First-principles data

PBEsol ΔSCF on r²SCAN+rVV10 geometries run on hydroxylated α-Al2O3(0001) (15.3 bridging OH/nm²), F atom (bonded to Mo; accepting an H bond from O; one of 5 alike) of intact adsorbed MoF6, surface coverage 0.73 nm⁻² (remark: its lab check passed, but had no case like this; a bond of the surface opens; less sure, as electrons probably drifted into a level that the hole pulls down) finished: E_B(F 1s) (adsorbate-free surface E_vac = 0, calibrated to one experimental line) = 688.79 eV
HSE06 ΔSCF on r²SCAN+rVV10 geometries run on bare m-HfO2(-111) surface, F atom (in C5HF6O2; bonded to C; F-C 1.34 Å; one of 3 alike) of reacted hexafluoroacetylacetone (enol) (split into C5HF6O2 (on Hf) and H (on O)), surface coverage 0.76 nm⁻² (remark: its lab check passed, but had no case like this; other products may be lower) finished: E_B(F 1s) (adsorbate-free surface E_vac = 0, calibrated to one experimental line) = 693.56 eV
r²SCAN ΔSCF on r²SCAN+rVV10 geometries run on clean Si(100)-p(2×2) with buckled dimers, F atom (bonded to Si of the surface) of reacted SiMe3F (split into C3H9Si (on Si) and F (on Si)), surface coverage 0.85 nm⁻² (remark: its lab check passed, but had no case like this; other products may be lower) finished: E_B(F 1s) (adsorbate-free surface E_vac = 0, calibrated to one experimental line) = 690.47 eV